Computed values

r2SCAN meta-GGA gives In2Ga4Al [Cmmm] a ħω_p of 9.43 eV, a root-mean-square Fermi velocity of 13.0 ×10⁵ m/s, a resistivity–mean free path product (ρλ) of 7.71 ×10⁻¹⁶ Ω m², a ħω_p,min of 8.56 eV, a largest intraband plasma frequency of 10.16 eV and a product of resistivity and electron mean free path along the most favourable axis of 6.87 ×10⁻¹⁶ Ω m².